With rev-vdW-DF2, we obtain for the Mg-Ag-Al compound MgAg2Al (Fm-3m, #225) a theoretical band gap of 0.00 eV.
With PET-MAD-S 1.6 (machine-learned potential), we obtain for Hf5C2N3(110) (I4/mmm, #139) (9.1 Å thick film) a surface energy σ of 1.58 J m-2.
With r2SCAN meta-GGA, we obtain for Rh3IrO8 (rhodium iridium oxide) (C2/m, #12) a D(E) averaged from about 0.4 eV below to about 0.4 eV above EF of 0.535 states/eV per atom.
With DFT-LDA, we obtain for a two-dimensional (2D) nanosheet of HfSnS4 (hafnium tin sulfide) (C2/m, #12) (number of layers: 2) an electron affinity (EA) of 6.53 eV.
With PET-OMat-S (machine-learned potential), we obtain for In_{Si} in wurtzite Si0.5Ge0.5 (1/18 substitution) a substitution energy E_sub of 0.76 eV.
Calculations on Mg_{Ti} in Ti2TaAlC2 (titanium tantalum aluminum carbide) (P63/mmc, #194) (25% Mg substitution) with PW91 yield a D(E) averaged from about 0.4 eV below to about 0.4 eV above EF of 0.433 states/eV per atom.
Calculations on Li_{i}⁰ in zinc-blende Si0.5Sn0.5 (periodic cell with 32 atoms) with DFT (PBE) yield a theoretical widest band gap in the vicinity of the Fermi level of 0.494 eV and a theoretical gap between the highest occupied and lowest unoccupied levels of 0.000 eV.
Calculations on Hg3Zn3Se3Te2S (P31m, #157) with PBE+D3(BJ) yield a ΔEf of -0.33 eV/atom.